{"compound": "Si3N4", "system": "recoiling N atom, β-Si3N4 structure, on a threefold axis, bonded to 3 Si, 182-atom cell at 0 K, kicked about 3° off the line of one of its bonds, towards that neighbour, 3° from pointing at a bonded neighbour, 87° from the c axis, on a line that passes 0.1 Å from the Si atom 1.7 Å ahead, one trajectory after a recoil of 51.4 eV", "method": "r2SCAN molecular dynamics", "number of surviving interstitials, off-site atoms and antisites": 2, "like-atom replacement count": 0.00, "distance between the initial and final positions of the primary knock-on atom (PKA) [Å]": 1.4}